rhombohedral Pb2SbTe in R-3m by r2SCAN, for the best-conducting or the mean polarisation => energy of the lowest-lying plasmon mode for the most conducting or the mean polarization 5.48 eV
monoclinic Cu2KS2 in C2/m, wavelength: 633, thickness: 10 by PBE, for the best-conducting or the mean polarisation => energy of the lowest-lying plasmon mode for the most conducting or the mean polarization 1.61 eV
monoclinic BiCaI in P2_1/m, wavelength: 633, thickness: 10 by r2SCAN, for the best-conducting or the mean polarisation (remark: above a zero of ε1 at 0.15 eV that is too damped to count) => energy of the lowest-lying plasmon mode for the most conducting or the mean polarization 15.06 eV
orthorhombic CuMgGe in Pnma by r2SCAN+rVV10, for the best-conducting or the mean polarisation => energy of the lowest-lying plasmon mode for the most conducting or the mean polarization 15.84 eV
CaAu6P2 in I4/mmm by r2SCAN+rVV10, for the best-conducting or the mean polarisation => energy of the lowest-lying plasmon mode for the most conducting or the mean polarization 13.66 eV
cubic Bi2Ba in Fd-3m by r2SCAN, for the best-conducting or the mean polarisation => energy of the lowest-lying plasmon mode for the most conducting or the mean polarization 10.25 eV
tetragonal Hg3Se in P4/mmm, wavelength: 633, thickness: 10 by r2SCAN, for the best-conducting or the mean polarisation => energy of the lowest-lying plasmon mode for the most conducting or the mean polarization 7.58 eV
half-Heusler ZnNiSb by r2SCAN, for the best-conducting or the mean polarisation => energy of the lowest-lying plasmon mode for the most conducting or the mean polarization 15.91 eV
orthorhombic AlY2 in Pnma, wavelength: 633, thickness: 10 by PBEsol, for the best-conducting or the mean polarisation => energy of the lowest-lying plasmon mode for the most conducting or the mean polarization 12.58 eV
hexagonal InZnSr in P6_3/mmc by r2SCAN, for the best-conducting or the mean polarisation => energy of the lowest-lying plasmon mode for the most conducting or the mean polarization 10.98 eV
monoclinic Sn4Mo3Y2 in P2_1/c by r2SCAN, for the best-conducting or the mean polarisation (remark: above a zero of ε1 at 0.11 eV that is too damped to count) => energy of the lowest-lying plasmon mode for the most conducting or the mean polarization 16.64 eV
ScNb2AlC2 in P63/mmc by r2SCAN, for the best-conducting or the mean polarisation (remark: above a zero of ε1 at 1.01 eV that is too damped to count) => energy of the lowest-lying plasmon mode for the most conducting or the mean polarization 20.25 eV